DFT results

Calculations on Fe at the Y position (FeY) in YAG (yttrium aluminium garnet) with r2SCAN meta-GGA yield a Bader charge of the Fe atom in charge state +1 of 1.90 e, a Bader charge of the Fe atom in charge state 0 of 1.85 e, a Bader charge of the Fe atom in charge state -1 of 1.44 e and a Bader charge of the Fe atom in charge state -2 of 0.93 e.
Calculations on Be at the Al position (BeAl) in GaAl3P4 (gallium aluminum phosphide) in P-43m, No. 215 (an ordered alloy) with DD-RSH-CAM + a hydrogenic model with r2SCAN's band mass (remark: this method missed its lab check) yield a (0/-1) acceptor level above the valence band of 0.12 eV and a (0/-1) acceptor level below the conduction band of 2.34 eV.
With HSE06 hybrid DFT, we obtain for a S–As defect pair (SO–AsSi) in alpha-quartz silicon(IV) oxide (charge 0, spin 1/2, about C1 symmetry, nucleus: Si with 4 O at 1.61 to 1.62 Å, 3.96 Å from the atom with the most spin) (remark: the isotropic part lacks core polarization) an eigenvalue of A(²⁹Si) closest to zero of -10.8 MHz, a ²⁹Si principal hyperfine coupling constant (intermediate in magnitude) of -10.9 MHz and a largest-magnitude principal value of the ²⁹Si hyperfine tensor of -13.2 MHz.
Calculations on the formation of [In(C3H4N2)3(H2O)3]³⁺ from [In(C3H4N2)2(H2O)4]³⁺ and C3H4N2 in water with loss of H2O (ligand, in any protonation state: imidazole) with r2SCAN-D4/SMD//B3LYP-D4 with no outer waters (remark: the same calculation in ωB97M-V/SMD missed its lab check; the method's mean absolute error on like measurements is 10.1 log units) yield a decadic logarithm of the complexation constant at 25 °C of 4.9.
Calculations on Ruddlesden-Popper Sr5Hf4O13 (stress-free, space group Cmc21, the ideal Ruddlesden-Popper cell's axes a ≤ b) with GGA-PBEsol (remark: not checked against measurements) yield an avg. Hf polar shift ∥ a of 0.008 Å, a mean Hf polar displacement ⟨ub⟩ of 0.008 Å, a mean Hf polar displacement along the c axis of 0.000 Å and an ionic polarisation using formal charges of 3.1 μC/cm².
Calculations on the reaction Ru(C6H6)(chd)* → Ru(C6H6)* + chd* on Al-terminated RuAl(100) precovered with 4.3 C2H5 per nm² (1.61 nm² cell, chd: 1,3-cyclohexadiene) with harmonic transition-state theory on RPBE//rev-vdW-DF2 (remark: only an estimate, as no saddle converged; may be too fast, as any rise to the separated fragments isn't counted; the reactant is unbound in this method, so this means little) yield a log10 kf(200 °C) in s⁻¹ of -62.2, a log10 kf(300 °C) in s⁻¹ of -49.4 and a log10 kf(400 °C) in s⁻¹ of -40.5.
Calculations on Te at the O position (TeO) in beta-gallium sesquioxide (charge +1, spin 1/2, on the O site with 3 Ga at a mean 1.91 Å, about Cs symmetry, nucleus: O with 3 Ga at 1.85 to 1.94 Å, 3.26 Å from the atom with the most spin, mean of 2 alike) with HSE06 hybrid DFT (remark: this charge is never the stable one) yield a p contribution to the site's PAW-sphere spin magnetisation of 0.020 electrons.
Calculations on a single Ti adatom on Cu(100) under 3% of biaxial tension with r2SCAN+rVV10 yield an energy change when the adatom swaps with a surface atom of -0.597 eV.
Calculations on a freestanding 0.7 nm (110) film of columbium in Im-3m, No. 229 (3 atomic layers, with 6.4 O atoms/nm² adsorbed in an ordered layer on the top face, 300 K, current along [001]) with r2SCAN meta-GGA (remark: not checked against measurements) yield a ballistic conductance normalised to width of 11.5 G₀/nm, a Sharvin conductance per unit cross section GSh/A of 1.27 ×10¹⁵ S/m², a bulk-normalized ballistic conductance per area of 0.664, a (σ/τ)/(σ/τ)_bulk at equal constant τ of 0.471 and a ballistic conductance relative to the clean film along the same crystal direction of 0.747.
Calculations on OH on bare (unpassivated) zincblende ZnS(110) (coverage 0.82 per nm², intact) with RPBE-D3//r2SCAN+rVV10 (remark: the same calculation in r2SCAN+rVV10 missed its lab check; the gap nearly closes, so it's sensitive to the cell and method) yield an Ead (negative values indicate attraction to the surface) of -1.20 eV.
Calculations on the reaction Si-O + NH3 → Si-NH2 + H-O of one molecule with one Si-O bond in amorphous ZrSiO4 (at one 1.67 Å bond picked for a low transition state, with the attacked Si bonded to 4 O, and the leaving O to 1 Si and 2 Zr at angles of 98° and 105° to the bond) with r2SCAN+rVV10 (remark: this method missed its lab check on reaction energies; a learned potential made the glass; other bonds change too; the search is unsure in glasses with a metal) yield a reaction free energy (25 °C, 1 bar of each gas) of -0.28 eV, a reaction free energy (400 °C, 1 bar of each gas) of 0.35 eV and a reaction free energy (900 °C, 1 bar of each gas) of 1.14 eV.
With r2SCAN molecular dynamics, we obtain for a lattice N atom given an initial recoil energy in gallium mononitride in P63mc, No. 186 (wurtzite structure, bonded to 4 Ga, 192-atom cell at 0 K, kicked along [0.45 -1 0.55 0.56], 32° from pointing at a bonded neighbour, on a line that passes 1.0 Å from the Ga atom 1.6 Å ahead, one trajectory after a recoil of 15.7 eV) a number of gallium vacancies remaining of 0.00, a number of nitrogen vacancies remaining of 1, a residual misplaced atom count (interstitial, shifted or anti-site) of 2, a number of atoms that replaced another atom of the same element of 0.00 and a final displacement of the primary knock-on atom of 2.3 Å.
Calculations on a Ti–Be defect pair (TiSi–BeSi) in 4H-carborundum (on the hexagonal site of Si and the quasi-cubic site of Si, net spin 1 μB at charge -1 and 0 μB at charge -2) with HISS yield a ΔQ in the one-dimensional configuration coordinate diagram (-1/-2) of 1.32 amu^½ Å and a maximum atomic displacement between charge states -1 and -2 of 0.28 Å.
Calculations on the gas-phase protolysis ScCp2Cl + HCOOH → Sc(HCOO)Cp2 + HCl with r2SCAN-D4//ωB97X-D3(BJ) (remark: the same calculation in ωB97M-V missed its lab check on transition metals' reaction enthalpies) yield a ΔH_rxn at 298 K of -33.0 kJ/mol.
With r2SCAN+rVV10, we obtain for one Cd atom on free-standing monolayer 1H-WSe2 with two neighbouring Se vacancies in the upper face (where it lands from below) (remark: this method missed its lab check) a height above the mid-plane of the sheet of -4.66 Å.
With r2SCAN+rVV10, we obtain for rutile TiO2 with 1 Al for Ti and 1 interstitial H in 8 formula units (lowest arrangement found, (101) film clamped to the lattice of RuO2, space group P1) (remark: not checked against measurements; for one orientation of the dopants; the film keeps a shear from its dopants' order) a basal-parameter misfit strain imposed on the film plane (+ tensile, − compressive) of -2.46 % and an in-plane misfit strain from the c lattice constant (tensile positive) of 5.56 %.